DFT results

r2SCAN+rVV10 predicts that the etch step (*N)2(*NH)Si(OH) + HF(g) + H2O(g) → (*N)2(*NH)SiF + H2O(g) + H2O(g) (HF replacing OH, with H2O as the proton's relay) on β-Si₃N₄(0001) surface with 6.0 OH groups and 6.0 NH groups per nm² (1.50 nm² cell) (remark: not checked against measurements; the surface is metastable, as it has a lower form) has a pre-reaction coadsorption energy of the two molecules (negative values indicate binding) of -1.31 eV and a ΣE(isolated products) − ΣE(isolated reactants) of -0.32 eV. r2SCAN+rVV10 predicts that the etch step (*CH2)SiF2(CH3) + HF(g) + NH3(g) → *CH3 + NH3(g) + SiF3(CH3)(g) (HF breaking the last Si-C back bond, with NH3 as the proton's relay) on α-cristobalite SiO₂(101) surface with 4.9 single silanols/nm² (1.63 nm² cell) (remark: not checked against measurements; a proton is already shared or passed in the adsorbed state) has a pre-reaction coadsorption energy of the two molecules (negative values indicate binding) of -1.79 eV.